DFT results

HSE06 predicts that the Al-decorated O vacancy (2 adjacent Hf replaced with 2 Al) in the vicinity of the a-HfO2-on-a-InGa3Zn2O8 interface (within non-crystalline HfO2, 0.2 Å from interface no. 1) (remark: one site in one model; shallow levels aren't counted; a nearby site is lower; a lower state of another sort isn't counted) has a Fermi-level-independent charge state in the band gap of amorphous InGa3Zn2O8 of 0.00 e.